Simulation summary

Mo (molybdenum) (No. 229), pair of H atoms occupying interstitial sites, 108-site supercell, 1.87 Å apart, sharing 2 host neighbours, each H beside 4 Mo by DFT (r2SCAN) → V_rel(pair) − ΣV_rel(isolated defects) 0.0 Å³, greatest distance moved by a host atom 0.11 Å, QTAIM atomic charge q(H) -0.50 e, shortest hydrogen-molybdenum distance 1.81 Å